Relaxed structures from a DFT study of these cases:
- trimethoxy(propyl)silane adsorbed on bare cubic TaN(100), distorted
- the reaction Si(nPr)(OMe)3 → C6H15O3Si* + H* (by C-H scission, on the surface's metal atoms; Si(nPr)(OMe)3 = trimethoxy(propyl)silane) on bare cubic TaN(100), distorted
- the reaction Si(nPr)(OMe)3 → C6H15O3Si* + H* (by C-H scission, with the H going to the surface's N; Si(nPr)(OMe)3 = trimethoxy(propyl)silane) on bare cubic TaN(100), distorted

They can include metastable forms and reference structures, such as a clean host or a free molecule. Learned potentials proposed many of the starting structures, and made any amorphous part.

A slab (C6H16N48O3SiTa48), relaxed in r2SCAN+rVV10 with the first 32 atoms held:
122
Lattice="12.4087 0 0 0 12.4087 0 0 0 27.5" pbc="T T F"
N 0 0 6
N 3.102 0 6
N 6.204 0 6
N 9.306 0 6
Ta 1.551 1.551 6
Ta 4.653 1.551 6
Ta 7.755 1.551 6
Ta 10.858 1.551 6
N 0 3.102 6
N 3.102 3.102 6
N 6.204 3.102 6
N 9.306 3.102 6
Ta 1.551 4.653 6
Ta 4.653 4.653 6
Ta 7.755 4.653 6
Ta 10.858 4.653 6
N 0 6.204 6
N 3.102 6.204 6
N 6.204 6.204 6
N 9.306 6.204 6
Ta 1.551 7.755 6
Ta 4.653 7.755 6
Ta 7.755 7.755 6
Ta 10.858 7.755 6
N 0 9.306 6
N 3.102 9.306 6
N 6.204 9.306 6
N 9.306 9.306 6
Ta 1.551 10.858 6
Ta 4.653 10.858 6
Ta 7.755 10.858 6
Ta 10.858 10.858 6
N 4.642 1.364 8.126
N 10.84 1.366 8.137
N 1.587 1.723 8.105
N 7.79 1.723 8.099
Ta 3.278 3.099 8.134
Ta 9.482 3.102 8.147
N 1.59 4.482 8.101
N 7.798 4.486 8.103
N 4.627 4.842 8.141
N 10.835 4.839 8.143
Ta 2.911 6.2 8.146
N 4.636 7.566 8.113
N 10.836 7.571 8.138
N 1.6 7.929 8.109
N 7.804 7.922 8.082
Ta 9.49 9.309 8.134
N 1.611 10.689 8.104
N 7.802 10.684 8.075
N 4.64 11.035 8.117
N 10.836 11.05 8.137
Ta 0.138 0.002 8.192
Ta 2.926 0.004 8.167
Ta 9.122 0.006 8.165
Ta 6.118 3.107 8.211
Ta 12.321 3.105 8.215
Ta 0.131 6.208 8.192
Ta 6.349 6.213 8.204
Ta 9.122 6.201 8.177
Ta 3.302 9.311 8.156
Ta 6.148 9.306 8.239
Ta 12.338 9.31 8.208
Ta 6.346 12.389 8.199
Ta 1.446 1.632 10.222
Ta 4.778 1.677 10.23
Ta 7.652 1.658 10.216
Ta 10.992 1.657 10.243
Ta 1.443 4.581 10.217
Ta 4.785 4.552 10.242
Ta 7.64 4.573 10.222
Ta 10.988 4.553 10.247
Ta 1.44 7.839 10.222
Ta 4.715 7.804 10.206
Ta 11.006 7.862 10.241
Ta 1.445 10.771 10.222
Ta 11.016 10.758 10.234
N 3.096 0.003 10.312
N 3.093 6.213 10.307
N 9.303 6.21 10.307
Ta 7.66 7.824 10.314
Ta 4.78 10.782 10.331
Ta 7.666 10.799 10.273
N 9.284 12.401 10.298
N 3.122 3.114 10.43
N 9.333 3.11 10.44
N 3.11 9.299 10.426
N 9.357 9.312 10.373
N 6.181 0.047 10.478
N 6.159 6.189 10.547
N 12.394 0.005 10.553
N 12.391 6.205 10.558
N 0.021 3.104 10.921
N 6.217 3.104 10.942
N 0.021 9.307 10.952
N 6.101 9.185 11.065
O 7.638 8.085 12.487
O 5.006 10.691 12.51
O 7.613 10.736 12.527
Si 6.435 9.504 12.741
H 9.199 6.821 12.916
H 3.935 12.399 12.901
H 5.046 6.908 13.074
H 9.483 10.008 13.085
H 9.28 11.78 13.096
C 8.801 10.828 13.324
C 8.356 7.295 13.425
C 4.693 11.772 13.377
H 5.583 12.38 13.571
H 7.713 6.512 13.84
H 3.866 8.958 14.043
H 3.684 6.495 14.114
C 4.67 6.963 14.104
H 8.74 7.911 14.243
H 4.29 11.396 14.321
H 8.532 10.794 14.383
C 5.976 9.116 14.515
C 4.615 8.399 14.612
H 5.34 6.352 14.716
H 6.738 8.516 15.017
H 5.928 10.067 15.056
H 4.277 8.399 15.653

A slab (C6H16N48O3SiTa48), relaxed in r2SCAN+rVV10 with the first 32 atoms held:
122
Lattice="12.4087 0 0 0 12.4087 0 0 0 27.5" pbc="T T F"
N 0 0 6
N 3.102 0 6
N 6.204 0 6
N 9.306 0 6
Ta 1.551 1.551 6
Ta 4.653 1.551 6
Ta 7.755 1.551 6
Ta 10.858 1.551 6
N 0 3.102 6
N 3.102 3.102 6
N 6.204 3.102 6
N 9.306 3.102 6
Ta 1.551 4.653 6
Ta 4.653 4.653 6
Ta 7.755 4.653 6
Ta 10.858 4.653 6
N 0 6.204 6
N 3.102 6.204 6
N 6.204 6.204 6
N 9.306 6.204 6
Ta 1.551 7.755 6
Ta 4.653 7.755 6
Ta 7.755 7.755 6
Ta 10.858 7.755 6
N 0 9.306 6
N 3.102 9.306 6
N 6.204 9.306 6
N 9.306 9.306 6
Ta 1.551 10.858 6
Ta 4.653 10.858 6
Ta 7.755 10.858 6
Ta 10.858 10.858 6
N 4.61 1.362 8.098
N 10.842 1.392 8.148
N 1.602 1.743 8.096
N 7.773 1.711 8.135
Ta 9.437 3.125 8.116
N 1.596 4.467 8.1
N 7.741 4.494 8.133
N 4.611 4.841 8.079
N 10.862 4.83 8.144
Ta 9.163 6.181 8.121
N 4.604 7.568 8.081
N 10.836 7.592 8.148
N 1.607 7.946 8.099
N 7.777 7.919 8.117
Ta 9.457 9.335 8.103
N 1.597 10.677 8.104
N 4.612 11.042 8.105
N 10.876 11.036 8.142
Ta 9.177 12.391 8.112
Ta 0.158 0.008 8.197
Ta 2.893 0.003 8.163
Ta 3.322 3.1 8.167
Ta 6.048 3.111 8.197
Ta 12.322 3.103 8.233
Ta 0.15 6.211 8.19
Ta 2.892 6.205 8.167
Ta 3.325 9.311 8.176
Ta 6.05 9.295 8.192
Ta 12.327 9.305 8.231
N 7.758 10.68 8.152
Ta 6.296 12.4 8.234
Ta 6.274 6.196 8.261
Ta 4.774 1.444 10.217
Ta 7.632 1.415 10.234
Ta 1.432 1.622 10.218
Ta 10.985 1.666 10.245
Ta 10.981 4.539 10.24
Ta 1.414 4.572 10.217
Ta 7.68 7.688 10.2
Ta 1.416 7.837 10.219
Ta 10.985 7.866 10.243
Ta 10.979 10.739 10.239
Ta 1.428 10.781 10.226
Ta 4.778 10.947 10.227
Ta 7.629 10.975 10.247
N 3.137 3.108 10.349
N 9.311 3.1 10.347
Ta 4.758 4.72 10.276
Ta 7.631 4.757 10.346
N 3.049 6.205 10.342
N 9.313 6.212 10.347
Ta 4.752 7.676 10.313
N 9.308 9.302 10.342
N 3.125 9.308 10.356
N 3.064 12.404 10.382
N 9.306 12.402 10.355
N 12.374 0.001 10.547
N 6.242 3.063 10.477
N 12.376 6.206 10.547
N 6.252 9.325 10.532
N 0.025 3.099 10.921
N 0.021 9.31 10.929
N 6.191 12.407 10.944
N 6.295 6.328 11.077
O 4.794 4.772 12.537
O 7.398 4.832 12.524
O 4.76 7.429 12.491
Si 5.961 6.009 12.754
H 8.442 3.106 12.911
H 2.893 5.456 13.04
H 2.853 8.069 12.967
H 7.46 8.527 12.964
H 3.159 3.695 13.138
C 3.602 4.672 13.325
C 7.683 3.736 13.382
C 3.873 8.1 13.369
H 6.782 3.136 13.55
H 4.167 9.149 13.474
C 7.738 8.539 14.026
H 8.546 6.548 14.105
H 8.709 9.033 14.095
H 8.072 4.092 14.339
H 3.853 4.766 14.384
H 3.868 7.629 14.354
C 6.423 6.41 14.525
H 6.998 9.166 14.531
C 7.779 7.136 14.618
H 5.662 7.015 15.022
H 6.475 5.465 15.077
H 8.082 7.196 15.668

A slab (C6H16N48O3SiTa48), relaxed in r2SCAN+rVV10 with the first 32 atoms held:
122
Lattice="12.4087 0 0 0 12.4087 0 0 0 27.5" pbc="T T F"
N 0 0 6
N 3.102 0 6
N 6.204 0 6
N 9.306 0 6
Ta 1.551 1.551 6
Ta 4.653 1.551 6
Ta 7.755 1.551 6
Ta 10.858 1.551 6
N 0 3.102 6
N 3.102 3.102 6
N 6.204 3.102 6
N 9.306 3.102 6
Ta 1.551 4.653 6
Ta 4.653 4.653 6
Ta 7.755 4.653 6
Ta 10.858 4.653 6
N 0 6.204 6
N 3.102 6.204 6
N 6.204 6.204 6
N 9.306 6.204 6
Ta 1.551 7.755 6
Ta 4.653 7.755 6
Ta 7.755 7.755 6
Ta 10.858 7.755 6
N 0 9.306 6
N 3.102 9.306 6
N 6.204 9.306 6
N 9.306 9.306 6
Ta 1.551 10.858 6
Ta 4.653 10.858 6
Ta 7.755 10.858 6
Ta 10.858 10.858 6
Ta 2.899 0.006 8.14
N 4.595 1.374 8.102
N 10.788 1.377 8.082
N 1.564 1.727 8.123
N 7.778 1.736 8.142
N 1.556 4.459 8.13
N 7.756 4.463 8.135
N 4.614 4.819 8.104
N 10.835 4.824 8.099
Ta 2.92 6.195 8.129
Ta 9.133 6.187 8.14
N 4.606 7.576 8.1
N 10.814 7.583 8.102
N 1.576 7.943 8.142
N 7.787 7.93 8.144
N 1.569 10.669 8.125
N 7.77 10.66 8.139
N 4.606 11.028 8.106
N 10.809 11.025 8.076
Ta 9.112 12.396 8.129
Ta 3.276 3.099 8.169
Ta 6.062 3.097 8.203
Ta 9.478 3.121 8.157
Ta 12.269 3.079 8.213
Ta 0.088 6.206 8.215
Ta 6.287 6.202 8.214
Ta 3.294 9.299 8.15
Ta 6.075 9.3 8.195
Ta 9.495 9.304 8.18
Ta 12.267 9.314 8.206
Ta 0.06 12.404 8.226
Ta 6.278 12.407 8.211
Ta 4.761 1.476 10.219
Ta 7.607 1.45 10.24
Ta 10.958 1.494 10.215
Ta 4.758 4.723 10.223
Ta 10.956 4.745 10.215
Ta 1.424 4.766 10.237
Ta 7.621 4.759 10.24
Ta 1.424 7.649 10.242
Ta 4.76 7.683 10.216
Ta 7.62 7.653 10.248
Ta 10.968 7.682 10.219
Ta 1.453 10.915 10.212
Ta 4.762 10.922 10.218
Ta 7.612 10.958 10.241
Ta 1.428 1.462 10.347
N 3.11 3.098 10.319
N 9.327 3.091 10.295
N 3.112 9.312 10.307
N 9.306 9.301 10.314
Ta 10.942 10.909 10.319
N 9.266 0.007 10.375
N 3.082 6.207 10.423
N 9.28 6.211 10.431
N 3.093 12.391 10.399
N 0.018 3.134 10.508
N 6.226 3.104 10.562
N 0.05 9.282 10.556
N 6.226 9.302 10.566
N 6.178 6.201 10.919
N 12.389 6.203 10.922
N 6.173 12.404 10.924
N 0.033 12.333 11.057
H 10.808 2.148 12.444
O 1.256 1.302 12.499
O 11.028 11.084 12.469
Si 12.222 0.103 12.788
H 9.132 0.304 13.066
H 8.522 2.741 13.136
H 10.894 9.157 13.204
C 10.966 1.415 13.27
H 2.915 2.248 13.276
H 9.413 10.134 13.343
H 1.391 3.15 13.433
H 1.242 9.999 13.427
C 10.505 10.161 13.411
C 1.843 2.152 13.47
H 2.416 11.343 13.459
C 9.597 0.979 13.791
H 11.462 2.062 14.006
C 1.561 10.893 13.981
C 8.673 2.162 14.054
O 0.498 11.821 14.117
H 7.693 1.836 14.407
H 10.805 10.454 14.418
H 1.695 1.723 14.465
H 9.731 0.397 14.708
H 9.096 2.84 14.8
H 1.882 10.587 14.977

A slab (C6H16N48O3SiTa48), relaxed in r2SCAN+rVV10 with the first 32 atoms held:
122
Lattice="12.4087 0 0 0 12.4087 0 0 0 27.5" pbc="T T F"
N 0 0 6
N 3.102 0 6
N 6.204 0 6
N 9.306 0 6
Ta 1.551 1.551 6
Ta 4.653 1.551 6
Ta 7.755 1.551 6
Ta 10.858 1.551 6
N 0 3.102 6
N 3.102 3.102 6
N 6.204 3.102 6
N 9.306 3.102 6
Ta 1.551 4.653 6
Ta 4.653 4.653 6
Ta 7.755 4.653 6
Ta 10.858 4.653 6
N 0 6.204 6
N 3.102 6.204 6
N 6.204 6.204 6
N 9.306 6.204 6
Ta 1.551 7.755 6
Ta 4.653 7.755 6
Ta 7.755 7.755 6
Ta 10.858 7.755 6
N 0 9.306 6
N 3.102 9.306 6
N 6.204 9.306 6
N 9.306 9.306 6
Ta 1.551 10.858 6
Ta 4.653 10.858 6
Ta 7.755 10.858 6
Ta 10.858 10.858 6
Ta 9.176 0.011 8.112
N 4.607 1.367 8.105
N 10.871 1.371 8.144
N 1.603 1.729 8.105
Ta 9.463 3.076 8.102
N 1.602 4.461 8.099
N 7.775 4.487 8.115
N 4.609 4.841 8.08
N 10.84 4.817 8.146
Ta 9.16 6.223 8.124
N 4.607 7.569 8.082
N 10.856 7.579 8.145
N 1.601 7.94 8.103
N 7.746 7.918 8.126
Ta 9.439 9.289 8.114
N 1.597 10.665 8.096
N 7.769 10.695 8.135
N 4.614 11.048 8.094
N 10.848 11.017 8.149
Ta 6.298 0.009 8.232
N 7.766 1.728 8.153
Ta 3.326 3.1 8.177
Ta 6.052 3.11 8.191
Ta 12.327 3.1 8.23
Ta 0.148 6.199 8.19
Ta 2.892 6.201 8.163
Ta 3.321 9.311 8.167
Ta 6.048 9.296 8.201
Ta 12.323 9.304 8.234
Ta 0.158 12.401 8.2
Ta 2.894 12.401 8.163
Ta 6.275 6.214 8.256
Ta 7.628 1.433 10.246
Ta 4.779 1.464 10.227
Ta 1.428 1.626 10.226
Ta 10.98 1.669 10.242
Ta 10.989 4.54 10.245
Ta 1.417 4.567 10.218
Ta 7.682 4.712 10.198
Ta 1.423 7.835 10.22
Ta 10.987 7.867 10.241
Ta 10.983 10.74 10.246
Ta 1.434 10.791 10.218
Ta 4.767 10.968 10.209
Ta 7.629 10.99 10.235
N 9.31 3.106 10.34
Ta 4.746 4.738 10.309
N 3.051 6.202 10.331
N 9.318 6.191 10.349
Ta 7.648 7.65 10.335
Ta 4.767 7.684 10.28
N 3.14 9.301 10.35
N 9.312 9.304 10.345
N 3.062 0.006 10.386
N 9.303 0.003 10.354
N 3.125 3.101 10.358
N 6.253 3.086 10.537
N 12.378 6.202 10.547
N 6.237 9.344 10.486
N 12.371 12.405 10.549
N 0.021 3.097 10.935
N 0.029 9.311 10.914
N 6.19 12.406 10.944
N 6.301 6.085 11.06
O 4.74 5.015 12.489
O 7.428 7.571 12.507
O 4.782 7.595 12.566
Si 5.979 6.382 12.735
H 2.827 5.592 13.044
H 8.22 9.404 13.032
H 3.169 3.841 13.103
H 5.559 9.45 13.109
H 3.783 9.282 13.151
H 7.32 3.939 13.336
C 3.581 4.835 13.289
H 8.504 5.237 13.398
C 8.142 8.383 13.423
C 4.729 8.785 13.364
H 9.155 7.992 13.568
C 7.734 4.721 13.987
H 3.834 4.921 14.35
C 6.615 5.719 14.359
H 7.633 8.419 14.389
H 4.773 8.518 14.422
H 9.169 3.375 14.901
H 5.842 5.195 14.924
H 7.027 6.492 15.012
C 8.382 4.07 15.202
H 7.645 3.514 15.785
H 8.828 4.823 15.855

A slab (C6H16N48O3SiTa48), relaxed in r2SCAN+rVV10 with the first 32 atoms held:
122
Lattice="12.4087 0 0 0 12.4087 0 0 0 27.5" pbc="T T F"
N 0 0 6
N 3.102 0 6
N 6.204 0 6
N 9.306 0 6
Ta 1.551 1.551 6
Ta 4.653 1.551 6
Ta 7.755 1.551 6
Ta 10.858 1.551 6
N 0 3.102 6
N 3.102 3.102 6
N 6.204 3.102 6
N 9.306 3.102 6
Ta 1.551 4.653 6
Ta 4.653 4.653 6
Ta 7.755 4.653 6
Ta 10.858 4.653 6
N 0 6.204 6
N 3.102 6.204 6
N 6.204 6.204 6
N 9.306 6.204 6
Ta 1.551 7.755 6
Ta 4.653 7.755 6
Ta 7.755 7.755 6
Ta 10.858 7.755 6
N 0 9.306 6
N 3.102 9.306 6
N 6.204 9.306 6
N 9.306 9.306 6
Ta 1.551 10.858 6
Ta 4.653 10.858 6
Ta 7.755 10.858 6
Ta 10.858 10.858 6
N 7.646 10.687 8.032
N 4.669 1.341 8.081
N 10.839 1.379 8.128
N 1.595 1.741 8.122
N 7.805 1.666 8.118
Ta 9.469 3.12 8.106
N 1.59 4.482 8.106
N 4.578 4.816 8.112
N 10.843 4.851 8.135
Ta 9.134 6.186 8.101
N 4.559 7.563 8.106
N 10.78 7.643 8.128
N 7.78 7.924 8.137
N 1.597 7.953 8.097
N 1.555 10.677 8.079
N 4.67 11.048 8.102
N 10.956 11.028 8.102
Ta 9.203 12.296 8.144
Ta 2.925 12.396 8.132
Ta 0.201 0.022 8.189
Ta 3.311 3.056 8.156
Ta 6.071 3.089 8.217
Ta 12.329 3.115 8.22
N 7.762 4.463 8.166
Ta 0.119 6.234 8.188
Ta 2.86 6.216 8.15
Ta 6.27 6.188 8.207
Ta 3.307 9.348 8.17
Ta 6.029 9.297 8.212
Ta 12.327 9.299 8.247
Ta 9.386 9.427 8.153
Ta 6.326 12.369 8.315
Ta 7.699 1.464 10.205
Ta 4.771 1.631 10.244
Ta 10.984 1.677 10.226
Ta 10.961 4.541 10.243
Ta 1.407 4.559 10.229
Ta 4.771 4.753 10.228
Ta 7.603 7.635 10.24
Ta 4.765 7.651 10.219
Ta 1.418 7.823 10.218
Ta 10.935 7.852 10.233
Ta 10.955 10.749 10.216
N 9.383 0.052 10.342
Ta 1.386 1.699 10.31
N 3.117 3.165 10.349
Ta 7.614 4.775 10.259
N 3.054 6.195 10.34
N 9.279 6.201 10.34
Ta 1.391 10.74 10.274
N 3.061 0.017 10.438
N 12.357 0.014 10.449
N 9.312 3.115 10.355
N 3.111 9.253 10.357
N 9.297 9.259 10.378
Ta 4.798 10.813 10.364
Ta 7.782 10.92 10.371
N 12.351 6.208 10.535
N 6.253 9.273 10.533
N 6.185 0.002 10.562
N 6.28 3.129 10.577
N 12.358 9.249 10.894
N 12.356 3.16 11.007
N 6.174 6.204 10.975
H 7.979 11.017 12.137
Si 3.119 12.374 12.214
O 4.33 1.359 12.295
O 1.752 11.125 12.308
O 1.884 1.209 12.477
C 4.393 11.103 12.655
H 3.572 3.139 13.045
H 3.919 10.163 12.955
H 0.113 0.391 13.209
H 1.881 9.265 13.224
C 4.314 2.372 13.29
H 5.308 2.821 13.342
H 6.051 12.32 13.321
C 1.498 10.273 13.417
C 0.859 1.146 13.473
H 0.385 2.125 13.522
H 6.301 10.614 13.51
H 0.42 10.213 13.577
C 5.542 11.396 13.605
H 4.069 1.935 14.261
H 1.99 10.672 14.306
H 1.301 0.902 14.442
C 5.096 11.473 15.063
H 4.352 12.266 15.206
H 4.628 10.535 15.377
H 5.933 11.671 15.738

A slab (C6H16N48O3SiTa48), relaxed in r2SCAN+rVV10 with the first 32 atoms held:
122
Lattice="12.4087 0 0 0 12.4087 0 0 0 27.5" pbc="T T F"
N 0 0 6
N 3.102 0 6
N 6.204 0 6
N 9.306 0 6
Ta 1.551 1.551 6
Ta 4.653 1.551 6
Ta 7.755 1.551 6
Ta 10.858 1.551 6
N 0 3.102 6
N 3.102 3.102 6
N 6.204 3.102 6
N 9.306 3.102 6
Ta 1.551 4.653 6
Ta 4.653 4.653 6
Ta 7.755 4.653 6
Ta 10.858 4.653 6
N 0 6.204 6
N 3.102 6.204 6
N 6.204 6.204 6
N 9.306 6.204 6
Ta 1.551 7.755 6
Ta 4.653 7.755 6
Ta 7.755 7.755 6
Ta 10.858 7.755 6
N 0 9.306 6
N 3.102 9.306 6
N 6.204 9.306 6
N 9.306 9.306 6
Ta 1.551 10.858 6
Ta 4.653 10.858 6
Ta 7.755 10.858 6
Ta 10.858 10.858 6
N 7.606 7.852 8.049
N 4.631 1.373 8.131
N 10.85 1.361 8.136
N 1.597 1.712 8.109
N 7.804 1.714 8.119
Ta 9.468 3.118 8.119
N 1.628 4.44 8.1
N 7.825 4.6 8.084
N 4.66 4.828 8.075
N 10.853 4.844 8.129
N 4.651 7.55 8.057
N 1.618 7.919 8.104
Ta 9.372 9.138 8.132
N 7.786 10.648 8.109
N 1.628 10.666 8.111
N 10.789 10.923 8.149
N 4.601 11.067 8.099
Ta 9.156 12.384 8.108
Ta 6.308 0.008 8.215
Ta 3.357 3.125 8.16
Ta 12.335 3.094 8.221
Ta 6.151 3.152 8.212
Ta 0.198 6.187 8.189
Ta 2.936 6.188 8.161
Ta 9.224 6.332 8.174
N 10.979 7.588 8.151
Ta 3.327 9.287 8.183
Ta 6.022 9.299 8.192
Ta 12.358 9.299 8.244
Ta 0.144 12.367 8.179
Ta 2.887 12.397 8.151
Ta 6.268 6.163 8.393
Ta 1.419 1.631 10.222
Ta 4.781 1.555 10.242
Ta 7.629 1.596 10.236
Ta 10.961 1.657 10.233
Ta 1.416 4.55 10.224
Ta 10.973 4.542 10.224
Ta 1.444 7.835 10.231
Ta 10.998 10.706 10.242
Ta 1.423 10.751 10.228
Ta 4.77 10.937 10.199
Ta 7.649 11.042 10.2
N 3.084 0.01 10.322
N 9.288 0.042 10.318
N 3.085 3.037 10.345
N 3.091 6.191 10.332
N 9.364 6.159 10.337
Ta 7.754 7.701 10.268
Ta 4.751 7.76 10.293
Ta 11.024 7.85 10.255
N 9.321 9.313 10.35
N 9.319 3.094 10.402
Ta 7.656 4.625 10.362
N 3.136 9.342 10.384
Ta 4.627 4.604 10.451
N 12.406 6.186 10.541
N 6.29 9.375 10.462
N 12.359 12.391 10.514
N 6.19 0.031 10.829
N 0.002 3.089 10.927
N 6.153 6.168 10.943
N 0.029 9.29 10.984
N 6.21 2.999 11.194
H 6.214 2.985 12.221
O 5.052 7.735 12.409
O 7.627 5.05 12.493
O 7.684 7.594 12.529
H 2.985 4.228 12.59
Si 6.411 6.442 12.639
C 4.066 4.431 12.688
H 4.465 3.459 13.023
H 4.878 9.7 13.039
H 9.523 5.63 13.099
H 7.19 9.538 13.083
H 8.901 9.076 13.246
H 9.13 3.901 13.298
H 3.442 8.684 13.283
C 4.535 8.693 13.312
C 8.736 4.917 13.367
C 7.873 8.736 13.37
H 3.598 6.307 13.638
C 4.183 5.412 13.862
C 5.629 5.823 14.214
H 4.867 8.477 14.33
H 8.421 5.106 14.399
H 7.702 8.456 14.412
H 6.177 4.954 14.585
H 3.726 4.972 14.759
H 5.627 6.564 15.02
